When Rh-site Te at the (111) ISF in cubic Rh in Fm-3m is calculated with r2SCAN (remark: this method missed its lab check), the Δγ per 1% of sites (dilute random solution estimate) is -7.2 mJ/m². We ran r2SCAN (VASP) on Au-site Mg at the (111) ISF in cubic Au in Fm-3m (remark: this method missed its lab check) and found that its Δγ per 1% of sites (dilute random solution estimate) is -1.1 mJ/m². When substitutional Cr solute on the Ru site at a coherent (111) twin boundary in cubic Ru in Fm-3m is calculated with r2SCAN (remark: this method missed its lab check; the reference site may not be converged), the Δγ per 1% of sites (dilute random solution estimate) is -4.0 mJ/m². We ran r2SCAN on Al-site Fe at the (111) ISF in cubic Al in Fm-3m (remark: this method missed its lab check; the reference site may not be converged) and found that its Δγ per 1% of sites (dilute random solution estimate) is 3.9 mJ/m². When substitutional Pb on the Cu site at the (111) extrinsic stacking fault in cubic Cu in Fm-3m is calculated with r2SCAN (remark: this method missed its lab check), the Δγ per 1% of sites (dilute random solution estimate) is -8.1 mJ/m².